SiH3(NMe2) adsorbed on bare anatase TiO2(001), non-dissociative adsorption, θ = 0.78 nm⁻² by r²SCAN+rVV10 (remark: not checked against measurements; the real surface's reconstruction is left out; the surface is metastable, as it has a lower form) => adsorption energy E<sub>ads</sub> (negative = exothermic) -2.34 eV
monoclinic HfO<sub>2</sub>, pair made of hafnium-site silicon and hafnium-site scandium (Si<sub>Hf</sub>–Sc<sub>Hf</sub>), charge -2, spin 1/2, about C1 symmetry, nucleus: O with 3 Hf at 2.06 to 2.15 Å, 2.78 Å from the atom with the most spin by hybrid DFT (HSE06) => l = 1 component of the spin population in the atom's PAW sphere 0.011 electrons
alpha-Al<sub>2</sub>O<sub>3</sub>, pair made of aluminum-site lanthanum and aluminum-site gallium (La<sub>Al</sub>–Ga<sub>Al</sub>), ground-state configuration in each charge state by DD-r²SCAN (remark: not checked against measurements) => defect relaxation volume in charge state +1 at E<sub>F</sub> = E<sub>VBM</sub> 21.6 Å³, relaxation volume at charge +1, Fermi level at the bottom of the conduction band 29.6 Å³
a-InGaZnO<sub>4</sub> (cooling rate 3 K/ps), O atom (neighbours Ga at 1.85 Å (which has 4 O), Ga at 2.04 Å (5 O), Ga at 2.19 Å (5 O), In at 2.19 Å (7 O)), pristine, quenched model 7, 1 eV broadening, energies calibrated against the measured ZnO peak by LAK with a full core hole on r²SCAN geometries (remark: such values missed their lab check; a learned potential made the glass) => O K-edge absorption onset at a cross section of 0.25 Mb 532.35 eV, center of gravity of the O K-edge absorption from 528 to 548 eV 538.97 eV, energy of the 1st of 3 peaks in the oxygen K-edge X-ray absorption spectrum 534.5 eV, hν at the 2nd of 3 O K-edge absorption maxima 541.1 eV, O K-edge absorption peak energy (3rd of 3 peaks) 545.0 eV
reaction HfCp2Cl2* + H* → HfCp2Cl* + HCl* on Hf/N-terminated HfN(100) by RPBE//rev-vdW-DF2 (remark: only an estimate, as no saddle converged; a reactant or product has no intact minimum) => E<sub>a</sub> relative to separately adsorbed reactants 2.53 eV
vapor-phase protolysis RuOF<sub>4</sub> + HN(CH<sub>3</sub>)<sub>2</sub> -> RuO(N(CH<sub>3</sub>)<sub>2</sub>)F<sub>3</sub> + HF by ωB97X-D3(BJ) => Δ<sub>r</sub>S(298 K, 1 bar) -16.1 J/(mol K), change in zero-point energy on reaction -7.7 kJ/mol
an O vacancy near the interface of HfO2 on Si(001), 1.1 Å into the amorphous HfO2 from interface 1, the upper (001) face of Si against HfO2, total charge 0, reaction: the O vacancy + H2 → 2 H on its cations by DFT (r2SCAN) (remark: one path at one site in one model; the bonds that change differ from those named; more than one step, with one saddle converged; not checked against measurements) => transition-state energy relative to the isolated neutral site and gas-phase H<sub>2</sub> 0.94 eV
TS-2 of aqueous H<sub>2</sub>O<sub>2</sub> attack, O–O bond preserved, cleaving the Hf–O bond in Hf(OH)<sub>3</sub>-OHf(OH)<sub>3</sub>, a HfO<sub>2</sub> cluster model, 3 further explicit waters, etchant at 1 mol/L, a path on which the metal first binds the new group; at this point: H transfer by B3LYP-D4/C-PCM => imaginary frequency (absolute value) 436 cm^-1
gaseous TaCl2, name: tantalum dichloride by G0W0@ωB97X-D3(BJ)//ωB97X-D3(BJ) (remark: not checked against measurements; a ground state's spin is unsure) => binding energy of the occupied level numbered 1 from the HOMO, degenerate sets counted once 8.1 eV, binding energy of the occupied level numbered 2 from the HOMO, degenerate sets counted once 9.0 eV, binding energy of the occupied level numbered 3 from the HOMO, degenerate sets counted once 12.2 eV, binding energy of the occupied level numbered 4 from the HOMO, degenerate sets counted once 12.5 eV, binding energy of the occupied level numbered 5 from the HOMO, degenerate sets counted once 12.6 eV, binding energy of the occupied level numbered 6 from the HOMO, degenerate sets counted once 14.4 eV
bare Ta(110), ordered monolayer of the thiol C7H8S (R-SH → RS* + ½ H2, R = benzyl), 4.35 molecules per nm², 2 per cell by optB88-vdW on rev-vdW-DF2 geometries (remark: this kind of calculation missed its lab check; such changes were mostly too negative; noisy by about 0.05 eV; a packing with broken molecules is lower, so the layer may not last) => work function shift relative to the uncoated surface -1.86 eV
bare GaN(10-10), band of the Hf-Cl stretch of Cl bonded to Hf (one mode per cell) at the reacting site after the step HfCl4 → HfCl3* + Cl*, 1.0 nm² cell by DFT (PBEsol) (remark: the product may have lower forms) => average interatomic distance in the bonds that stretch 2.300 Å
the reaction SiOC(CF3)(CHC(CF3)(O))* → hfac* + Si* on Rh(100), hfac: hexafluoroacetylacetonate by harmonic transition-state theory on optB88-vdW//rev-vdW-DF2 (remark: the same calculation in rev-vdW-DF2 missed its lab check on barriers; the barrier may be too low, as DFT didn't follow the whole path) => log₁₀ of the forward rate constant k<sub>f</sub> (s⁻¹) at 200 °C 7.8, log₁₀ of the forward rate constant k<sub>f</sub> (s⁻¹) at 300 °C 8.7, log₁₀ of the forward rate constant k<sub>f</sub> (s⁻¹) at 400 °C 9.4, log10 of the reverse rate coefficient in s⁻¹ per surface site at 300 °C, for unit coverages of the reacting species 5.7
interstitial H in amorphous In-Ga-Zn oxide (In:Ga:Zn = 2:1:2), 161-atom sample no. 7, Fermi level at the conduction band minimum, against ½H2 by HSE06 (relaxed in HSE06) (remark: a learned potential made the glass; the activation energy is too high, to judge by measurements) => formation plus migration energy for long-range diffusion, from the lowest-energy site, charge state +1 0.02 eV
ordered AlSb<sub>0.5</sub>As<sub>0.5</sub> in P-4m2, No. 115, antimony-site germanium (Ge<sub>Sb</sub>), ordered alloy, chemical potentials referenced to the elemental phases by r²SCAN+rVV10 with HSE06 band edges (remark: not checked against measurements) => formation energy with the Fermi level at midgap 0.83 eV, q minimizing the formation energy E<sub>f</sub>(q) at E<sub>F</sub> = E<sub>g</sub>/2 above the VBM -1 e
the reactant complex of the gas-phase ligand exchange Ir(CH3)F5 + Al(CH3)3 → Ir(CH3)2F4 + Al(CH3)2F, quartet by ωB97X-D3(BJ) => S − S(separated reactants) at 298 K and 1 bar -138.1 J/(mol K), overall charge on the first reactant's atoms by Hirshfeld (stockholder) partitioning -0.36 e, excess of spin-up over spin-down electrons on the first reactant's atoms 2.01
H-terminated Ge(100)-(2×1), one H per dimer atom, with 3.1 HCl per nm² adsorbed, 1.28 nm² supercell by r²SCAN+rVV10 (remark: a rebuilt layer, which a real surface needn't reach; from a provisional projection) => ICOHP_avg,before of retained Ge–Ge back bonds for surface Ge that ends up bonded to 1 added H -5.18 eV, final-state average ICOHP of the unbroken back bonds to Ge of surface Ge atoms having 1 added H neighbours -5.33 eV
gas-phase proton-transfer reaction WOCl<sub>4</sub> + HBr → WOBrCl<sub>3</sub> + HCl by ωB97X-D3(BJ) => length of the newly formed W–Br bond in the first product 2.43 Å, Mayer bond order (MBO) of the newly formed W–Br bond in the first product 1.09, q<sub>Hirshfeld</sub>(W) in product 1 0.66 e, new H–Cl bond length in the second product 1.28 Å, Mayer bond order of the second product's new hydrogen–chlorine bond 0.99
Mo<sub>3</sub>Si in Pm-3n, No. 223, molybdenum-site manganese (Mn<sub>Mo</sub>) by DFT (r2SCAN) => q<sub>Bader</sub>(Mn) 0.39 e, Mn site moment, m(Mn) 2.75 Bohr magnetons, defect relaxation volume -2.3 Å³, nearest Mn–Mo separation 2.43 Å, nearest Mn–Si separation 2.69 Å
the reaction HCl* + O* → OH* + Cl* on Al-terminated θ-CuAl2(001) precovered with 13.7 O per nm², 1.46 nm² cell by rev-vdW-DF2 (remark: the layer has a lower arrangement that the search missed; the saddle has no imaginary mode on a rigid slab; the surface itself rearranges; the layer rearranges into a higher form than its reference, and a lower one may exist; may include a further rebuilding of the surface) => Cl–H distance in the transition state, breaking bond 1.41 Å, d(H–O) at the transition state for the incipient bond 1.60 Å, q<sub>Bader</sub>(ads) at the TS -1.74 e
reconstructed amorphous Si<sub>3</sub>N<sub>4</sub> containing F and NH, after uptake of 5.2 HF per nm², 1.16 nm² supercell by HSE06//r²SCAN+rVV10 (remark: a rebuilt layer, which a real surface needn't reach; one patch of a glass that a learned potential made) => change in vacuum level on surface modification, aligned to the potential in the slab interior -1.34 eV
gas-phase dissociative ionization e⁻ + Hf(NMe2)(OMe) → Hf(OMe) + NMe2⁺ (rearranged) + 2 e⁻ by CCSD(T)//ωB97X-D3(BJ) (remark: not checked against measurements) => 0 K thermochemical limit for the reaction 9.70 eV
InN (10-10) surface, otherwise clean, reaction NH3(g) + CH3* → NH2* + CH4(g) (exchange with a surface group; the molecule's H atom bonds to the surface group's C atom, and the rest of the molecule stays on the surface) at a surface In atom, neighbouring N atom carrying H, lateral cell area 1.61 nm² by transition-state theory on r²SCAN+rVV10 (remark: not checked against measurements; the barrier may be largely the molecule's release from another site) => log10(rate/s⁻¹) per free site from the gas at 1 Torr, 400 °C 2.3, log10(rate/s⁻¹) per free site from the gas at 1 Torr, 550 °C 2.3, log10(rate/s⁻¹) per free site from the gas at 1 Torr, 700 °C 2.3, log10 k (s⁻¹) for barrier crossing from the adsorbed state, 400 °C 2.6, log10 k (s⁻¹) for barrier crossing from the adsorbed state, 550 °C 4.5, log10 k (s⁻¹) for barrier crossing from the adsorbed state, 700 °C 5.8
a shorted capacitor of polar (Pca21) HfO2 (001) between Zr(0001) electrodes, 8 cation planes thick, hcp Zr strained to fit the film, abrupt single-domain model, polarization counted from cubic fluorite, at the interface that the polarization points away from by r²SCAN+rVV10 (remark: not checked against measurements; the electrode is strained by up to 7.1%; an electrode reconstructed) => interfacial separation (outermost film cations to first electrode plane) 2.77 Å, interface-plane rumpling on the electrode side 1.11 Å, Bader charge summed over the near half of the electrode, per interface area 6.52 e/nm², mean QTAIM charge of the outermost O atoms in the film -1.38 e, maximum height of the film's O atoms above its outermost cation plane 1.81 Å
amorphous Al2O3 on bixbyite In2O3(001), O atom (bonded to 1 Fe at 2.07 Å and 3 In at 2.16 to 2.20 Å; bonded to the added Fe; 5.1 Å into the bixbyite In2O3 from the interface) at Fe on In's site with added H (charge +1; spin moment 5 μB; 3.8 Å into the bixbyite In2O3 from the interface) in a stack by hybrid DFT (HSE06) (remark: one small model of the interface) => IAO partial charge on O in the ground state -0.88 e
otherwise H-covered Si(110), reaction SnH3* + H* → SnH2* + H2(g) (elimination from an adsorbed fragment; the group's H leaves with the other site's H) at two bonded surface atoms (Ge-SnH3 and Ge-H), 1.25 nm² cell by rev-vdW-DF2//r²SCAN+rVV10 (remark: not checked against measurements; the path's product lies well above the lowest) => reverse activation barrier E<sub>a</sub>,r with respect to the adsorbed products 0.23 eV
Mo(CO)<sub>2</sub>(ads) → Mo(CO)(ads) + CO(ads) on Mo<sub>5</sub>Si<sub>3</sub>(110) with Si termination by harmonic transition-state theory on optB88-vdW//rev-vdW-DF2 (remark: the same calculation in rev-vdW-DF2 missed its lab check on barriers; only an estimate, as no saddle converged) => log₁₀ of the forward rate constant k<sub>f</sub> (s⁻¹) at 200 °C 5.4, log₁₀ of the forward rate constant k<sub>f</sub> (s⁻¹) at 300 °C 6.7, log₁₀ of the forward rate constant k<sub>f</sub> (s⁻¹) at 400 °C 7.5, log10 of the reverse rate coefficient in s⁻¹ per surface site at 300 °C, for unit coverages of the reacting species 7.0
amorphous phase of In-Ga-Zn-O with 4:1:1 cation stoichiometry, O atom (bonded to 2 In, 1 Ga and 1 Zn; 3.47 Å from the defect) at an O vacancy (charge 0; the missing O was bonded to 2 In, 1 Ga and 1 Zn; nearest metals Zn at 1.7 Å, Ga at 1.7 Å, In at 2.4 Å, In at 2.4 Å and Ga at 3.3 Å) by LAK on r²SCAN geometries (remark: such values missed their lab check; a learned potential made the glass) => ¹⁷O quadrupole coupling constant (C_Q) -2.59 MHz
wurtzite AlN in P6<sub>3</sub>mc, No. 186, pair made of nitrogen-site sulfur and aluminum-site magnesium (S<sub>N</sub>–Mg<sub>Al</sub>), charge +1, spin 1/2, about Cs symmetry, nucleus: N with 4 Al at 1.87 to 1.90 Å, 2.92 Å from the atom with the most spin, mean of 2 alike by hybrid DFT (HSE06) => isotropic part of the nitrogen-14 hyperfine tensor 1.79 MHz, ¹⁴N anisotropic hyperfine constant b (A∥ = a + 2b) 2.50 MHz, e²Qq/h (¹⁴N) 0.14 MHz, asymmetry parameter η 0.20, Voronoi spin population of the atom 0.043 electrons, s-projected spin magnetization within the atom's PAW sphere 0.002 electrons
gaseous Mo(O2CH)2, name: bis(formato)molybdenum by G0W0@ωB97X-D3(BJ)//ωB97X-D3(BJ) (remark: not checked against measurements) => binding energy of the occupied level numbered 7 from the HOMO, degenerate sets counted once 12.4 eV, binding energy of the occupied level numbered 8 from the HOMO, degenerate sets counted once 13.1 eV, binding energy of the occupied level numbered 9 from the HOMO, degenerate sets counted once 15.7 eV, binding energy of the occupied level numbered 10 from the HOMO, degenerate sets counted once 16.0 eV, binding energy of the occupied level numbered 11 from the HOMO, degenerate sets counted once 16.5 eV, binding energy of the occupied level numbered 12 from the HOMO, degenerate sets counted once 16.8 eV
one Au adatom on monolayer WSe<sub>2</sub> stretched biaxially by 3% by transition-state theory on r²SCAN+rVV10 (remark: this method missed its lab check on barriers; only a scale, as the barrier is under 3 kT) => single-path hopping rate in the most favorable direction at 25 °C 2.1e+11 s⁻¹, single-path hopping rate in the most favorable direction at 100 °C 2.4e+11 s⁻¹, single-path hopping rate in the most favorable direction at 250 °C 2.8e+11 s⁻¹, single-path hopping rate in the most favorable direction at 400 °C 3e+11 s⁻¹
gaseous CoCp(CO)(CNMe)⁺, doublet, cation of: carbonyl(cyclopentadienyl)(methyl isocyanide)cobalt by ωB97X-D3(BJ) => Hirshfeld charge on Co 0.18 e, Hirshfeld charge of the cyclopentadienyl ligand 0.32 e, Hirshfeld charge of the carbonyl ligand 0.16 e, HPA charge on the MeNC ligand 0.34 e, Co Hirshfeld spin population 0.97, Hirshfeld spin density on the cyclopentadienyl ligand 0.02
low-cristobalite SiO<sub>2</sub>(101) carrying 4.9 single (Q³) SiOH groups per 100 Å², reaction O-AlMeCl* + H2O → O-AlMe(OH)* + HCl (co-reactant's ligand exchange; following O-H* + AlMe2Cl → O-AlMeCl* + CH4; the grafted Al is bonded to one O and one OH of the surface), cell area 1.63 nm² by HSE06-D3(BJ)//r²SCAN+rVV10 with a ωB97M-V cluster correction (remark: not checked against measurements; includes a rearrangement of the surface) => energy change on reactant adsorption (adsorbed minus separated) -1.09 eV